Calculated properties

CaSnSeS (Pmm2) / r2SCAN+rVV10 / mean Bader basin volume (Ca) 13.9 Å³ / mean Bader basin volume (Sn) 22.9 Å³ / mean Bader basin volume (Se) 34.7 Å³ / mean Bader basin volume (S) 29.7 Å³
Sr5As2P6 (C2/m) / r2SCAN+rVV10 / mean Bader charge (Sr) 1.44 e / mean Bader charge (As) -1.15 e / mean Bader charge (P) -0.81 e
Fe2Ni9Ga (P4/mmm) / DFT (r2SCAN) / nearest neighbours (Fe–Ni) 2.47 Å / nearest neighbours (Ni–Ni) 2.47 Å / nearest neighbours (Ni–Ga) 2.49 Å
Bi4Po2O9Br2 (P4mm) / r2SCAN+rVV10 shifted to the HSE06 gap / refractive index at long wavelengths 2.41 / electronic permittivity 5.82 / refractive index at 589 nm 2.52 / birefringence at long wavelengths 0.134 / birefringence at 589 nm 0.151 / Abbe number 18
SrMg11Pt (C2/m) / DFT (r2SCAN) / states at the Fermi level 0.54 per eV per atom
Be2(BO3)Cl (R-3c) / DFT (r2SCAN) / electrons per atom (filled shells, B 2p) 1.0 / band centre from the valence band top (filled shells, B 2p) -5.32 eV / electrons per atom (filled shells, O 2p) 5.0 / band centre from the valence band top (filled shells, O 2p) -4.06 eV / electrons per atom (filled shells, Cl 3p) 5.4 / band centre from the valence band top (filled shells, Cl 3p) -0.88 eV
SrCaGaGeN (P21/m) / DFT (r2SCAN) / gap slope with pressure -11.3 meV/GPa / calculated gap slope with log volume 0.62 eV / calculated least direct gap slope with log volume 0.65 eV / hydrostatic bulk modulus 54.6 GPa
Ag3Zn2 (I4/mmm) / DFT (r2SCAN) / nearest neighbours (Ag–Zn) 2.72 Å
Pr(HF)(BF4)2F (P21/m) / DFT (r2SCAN) / shear modulus 19.9 GPa / Young's modulus 51.5 GPa / Poisson ratio 0.30 / density 3.41 g/cm³ / hydrostatic bulk modulus 41.4 GPa / universal anisotropy index 1.4
Au9Ga2Bi (P6/mmm) / DFT (r2SCAN) / nearest neighbours (Au–Ga) 2.56 Å / nearest neighbours (Bi–Bi) 3.25 Å
cobalt(II,III) sulfide (C2/m) / DFT (r2SCAN) / formation energy -0.48 eV/atom; vs experiment: Co3S4 (Fd-3m): formation enthalpy = -358.99 kJ/mol (298 K)
C16H12B2Mn2O6 (P21/c) / hybrid DFT (HSE06) / calculated band gap 4.36 eV
LaRh2Sb (Pnma) / DFT (r2SCAN) / absorption of a small sphere in water (400 to 700 nm) 15 μm²/μm³ / absorption of a small sphere in water (700 to 1350 nm) 4.8 μm²/μm³
CeTeI (Pmmn) / r2SCAN+rVV10 / nearest neighbours (Ce–I) 3.15 Å / nearest neighbours (Ce–Te) 3.17 Å
Ni6GaGe (P4/mmm) / DFT (r2SCAN) / nearest neighbours (Ni–Ge) 2.49 Å / nearest neighbours (Ni–Ni) 2.49 Å / nearest neighbours (Ni–Ga) 2.50 Å
La6Ge2AsSe3 (C2/m) / r2SCAN+rVV10 / elastic constant (C44) 67.3 GPa / elastic constant (C55) 33.2 GPa / elastic constant (C66) 29.9 GPa / elastic constant (C15) 18.5 GPa / elastic constant (C25) -8.6 GPa / elastic constant (C35) -6.0 GPa